DFT results

- 2H-silicon carbide (space group P6₃mc, no. 186): GFN1-xTB (tight binding) energy relative to the P3m1 structure 24.12 meV/atom